Simulation summary

Q: What does PBE give for cubic Laves phase TiCo$_2$?
A: The density of states within about 0.2 eV of the Fermi energy is 1.441 states/eV per atom.

Q: What does RPBE give for CaCu$_5$ (#191)?
A: The density of states within about 0.2 eV of the Fermi energy is 0.417 states/eV per atom.

Q: What does RPBE give for Cr$_3$B$_4$ (#71)?
A: The density of states within about 0.2 eV of the Fermi energy is 0.666 states/eV per atom.

Task: estimate the LDA result for a 2D sheet of TiSnSSe$_3$ (+1% uniaxial strain along the shortest lattice vector).
Answer: density of states within about 0.2 eV of the Fermi energy 0.216 states/eV per atom, strain energy E$_s$ 0.742 meV per atom and uniaxial stress (tension positive) 0.609 N/m

Task: estimate the r2SCAN+rVV10 result for TaNb3As2P2 (Cm).
Answer: density of states within about 0.2 eV of the Fermi energy 0.156 states/eV per atom

Task: estimate the GFN1-xTB (tight binding) result for GeSi3C (R3m) (+2.4% biaxial strain in the (0001) plane).
Answer: density of states within about 0.2 eV of the Fermi energy 0.077 states/eV per atom, strain energy E$_s$ 11.04 meV per atom and average in-plane normal stress (+ tensile, − compressive) 4.010 GPa

Q: What does PBE give for Co$_3$Ag (#187)?
A: The density of states within about 0.2 eV of the Fermi energy is 0.966 states/eV per atom, the average electron speed at the Fermi level is 2.874 10⁵ m/s, the spin polarization ratio near the Fermi energy is -66.66 % and the largest atomic spin magnetic moment is 1.704 μB.

Q: What does BLYP give for Ru$_3$Ge (#221)?
A: The density of states within about 0.2 eV of the Fermi energy is 1.712 states/eV per atom, the average electron speed at the Fermi level is 2.505 10⁵ m/s and the spin polarization ratio near the Fermi energy is -3.88 %.